## Ba2CrReO6 (Fm-3m)
revTPSS results
remark: doubtful
net magnetic moment: 0.10 μB/atom